Simulation summary

| compound | system | method | remark | result |
|---|---|---|---|---|
| InGaZnO4 with an amorphous structure | Zn atom (bonded to 4 O; 3.47 Å from the defect) at an O vacancy (charge 0; the missing O was bonded to 2 Ga and 2 Zn; nearest metals Ga at 1.4 Å, Zn at 1.6 Å, Zn at 2.3 Å, Ga at 2.4 Å and Zn at 3.5 Å) | DFT (r2SCAN) | such values missed their lab check; a learned potential made the glass | nuclear quadrupole coupling constant C_Q of ⁶⁷Zn -17.9 MHz; quadrupolar asymmetry parameter ηQ 0.69 |
| N(CH3)2 adsorbed on Si-terminated tetragonal MoSi2(112) precovered with 1.6 N(CH3)2 per nm² | cell cross-section 1.24 nm^2 | rev-vdW-DF2 | - | d(N_ads–Si_surf), shortest 1.74 Å; longest C-H bond length in the adsorbate 1.11 Å; intra-adsorbate C–N bond length 1.45 Å |